Computed values

Compound  Space group  Case  Method  Result
SnLuPBr  R3m  uniaxial strain ∥ [0001]: -1.5%  rVV10  N(E) within ~0.2 eV of E_F 0.612 states/eV per atom; Fermi-surface average of v_F 2.442 10⁵ m/s; E(ε) − E(0) 0.691 meV per atom; uniaxial stress σ (positive in tension) -0.536 GPa
Cs3FeCo2F9  P63/mmc  -  PBE+U  formation energy from the elements -2.67 eV per atom
HgZnTe2  P-4m2  -2.25% uniaxial strain along [110]  PBEsol  wavenumber of the lowest-lying optical phonon at the Brillouin zone centre (negative if imaginary) 29.88 cm-1
AuLiSb  P4/nmm  biaxially strained by -1% in the (100) plane  r2SCAN  cell length c 6.095 angstrom; ρ_calc 8.155 g/cm³; mean distance to the closest neighbouring atom 2.776 angstrom; shortest Li–neighbor distance in the first coordination shell 2.801 angstrom; maximum first-shell Li–neighbour separation r_max 3.300 angstrom; (100) out-of-plane strain 0.864 %